First-principles data

HSE12s predicts that tetragonal Au₂AgIn₂Sn intermetallic in P4̄m2 (-1.5% (001) biaxial strain) (remark: without LO-TO splitting) has a highest zone-center phonon of 148 cm-1. DFT (r2SCAN) gives orthorhombic Ge₃Pb₂C₃ in Fmm2 (remark: without LO-TO splitting) a highest zone-center phonon of 619 cm-1.